DFT results

Task: estimate the RPBE + defect scattering theory result for a Ru-on-Si antisite defect (RuSi) in orthorhombic Ru2Si (#62) (remark: not checked against measurements).
Answer: Δρ0,avg/c in the dilute limit 42.9 μΩ cm per at.%

Task: estimate the LAK + defect scattering theory result for a substitutional Se impurity (SeAl) in cubic aluminum (Al) (#225).
Answer: dilute-limit defect resistivity per at.% 3.89 μΩ cm per at.%